Calculated properties

r2SCAN+rVV10 predicts that Y/H co-substituted tetragonal Hf₀.₅Zr₀.₅O₂ of space group P42/nmc, with Y on 3.12% of cation sites and H on 1.56% of anion sites (zero stress, one Zr₁₆Hf₁₅YO₆₃H special quasirandom structure (SQS)) (remark: not checked against measurements) has a shortest edge of the pseudocubic cell of 5.071 Å, a middle edge of the pseudocubic cell of 5.072 Å and a longest edge of the pseudocubic cell of 5.190 Å. r2SCAN+rVV10 predicts that N-doped tetragonal (P42/nmc) HfO₂ with N on 3.12% of anion sites and charge-compensating O vacancies on 1.56% of O sites (in-plane lattice fixed to that of the (001)-oriented polar phase under +2% biaxial strain, own lowest-energy orientation, Hf₃₂O₆₁N₂ supercell) (remark: not checked against measurements; the tetragonal cell is distorted, and is tetragonal only on average) has a shortest edge of the pseudocubic cell of 5.021 Å, a middle edge of the pseudocubic cell of 5.120 Å and a longest edge of the pseudocubic cell of 5.332 Å. r2SCAN+rVV10 predicts that tetragonal P42/nmc Hf₀.₅Zr₀.₅O₂ with Al substituting 12.5% of the cation sites and charge-compensating vacancies on 3.12% of the O sites (on a (001) polar-phase template at 0% epitaxial strain, in its own energetically favored orientation, one Hf₁₄Zr₁₄Al₄O₆₂ quasirandom configuration) (remark: not checked against measurements; the tetragonal cell is distorted, and is tetragonal only on average) has a shortest edge of the pseudocubic cell of 4.997 Å, a middle edge of the pseudocubic cell of 5.045 Å and a longest edge of the pseudocubic cell of 5.228 Å. r2SCAN+rVV10 gives monoclinic (P21/c) HfO₂ where Y and Gd occupy 6.25% and 6.25% of the cation sites and compensating vacancies occupy 3.12% of the O sites (zero stress, one Hf₂₈Y₂Gd₂O₆₂ special quasirandom structure (SQS)) (remark: not checked against measurements) a shortest edge of the pseudocubic cell of 5.144 Å, a middle edge of the pseudocubic cell of 5.204 Å and a longest edge of the pseudocubic cell of 5.300 Å.